Compound; Symmetry; Theory; Remark; ΔHf [eV atom⁻¹]
Sr2NbTiO6; I4/m, No. 87; r2SCAN+rVV10; doubtful: it includes the strain energy of another functional's geometry; -3.34